Calculated properties

CaZnBiF (space group P4/nmm) by PBEsol -> enthalpy of formation -1.61 eV per atom
AuAg2Sb (space group P-6m2) by r²SCAN -> enthalpy of formation 0.14 eV per atom
Ba1 Lu2 Zr1 (space group #187) by PBE (remark: doubtful: it includes the strain energy of another functional's geometry) -> enthalpy of formation 0.25 eV per atom
Sb2O3 (space group P-421c) by PBEsol -> enthalpy of formation -1.37 eV per atom; vs expt.: Sb2O3 (β, cubic, Fd-3m): formation enthalpy = -721 kJ/mol
As1 Sb3 Se3 (space group #160) by PBEsol -> enthalpy of formation -0.03 eV per atom
Ga3 Mn1 Y8 (space group #186) by PBE -> enthalpy of formation -0.32 eV per atom
ordered Sb$_{2}$Se$_{0.5}$Te$_{2.5}$ (space group #8) by PBE+D3(BJ) -> enthalpy of formation -0.10 eV per atom
chalcopyrite CuGaS$_{2}$ by PET-OMAD-S (machine-learned potential) -> enthalpy of formation -0.62 eV per atom